Calculated properties

- ZnZrCSe (space group P3m1): DFT (PBE) (remark: doubtful) hole conductivity effective mass (directional harmonic mean) 1.430 m₀
- PdZnP4 (space group Pc), -1% uniaxial strain along [001]: DFT (PBEsol) hole conductivity effective mass (directional harmonic mean) 0.602 m₀, energy difference ΔE with respect to the unstrained lattice 0.759 meV atom⁻¹, uniaxial tensile stress (negative in compression) -1.375 GPa
- Cu3In2AlO6 (space group C2/m), at 3 GPa: AM05 (remark: doubtful) hole conductivity effective mass (directional harmonic mean) 3.685 m₀
- SiSnO4 (space group Cmmm): DFT (PBE) hole conductivity effective mass (directional harmonic mean) 1.409 m₀